Computed values

triclinic BaSrAl4O8 in P1, #1 was studied in PBEsol, where its shear modulus (Hill average) equals 41.29 GPa, its Young's modulus (Hill average) equals 105.7 GPa, its highest zone-centre vibration of the computed cell equals 901.1 cm⁻¹, its Poisson's ratio (Hill average) equals 0.280, its longitudinal speed of sound in a polycrystal equals 5.935 km/s and its transverse speed of sound in a polycrystal equals 3.281 km/s. Within HSE06, tetragonal MnGaSi in I4/mmm, #139 (+2% biaxial (001) strain at constant perpendicular cell length) is found to have a density of states within about 0.2 eV of the Fermi level of 0.202 states/eV per atom, an energy relative to the unstrained cell of 12.29 meV/atom and a mean in-plane stress, positive in tension of 7.132 GPa. hexagonal IrPd in P-6m2, #187 was studied in LDA, where its resistivity times mean free path, ρλ (in the basal plane) equals 6.098 10⁻¹⁶ Ω m² and its resistivity times mean free path, ρλ (along c) equals 4.073 10⁻¹⁶ Ω m². Within HSE06, orthorhombic SiGe in Iba2, #45 is found to have a density of states within about 0.4 eV of the Fermi level of 0.062 states/eV per atom and an energy of mixing from Si and Ge in the Ia-3 structure of 18.73 meV/atom.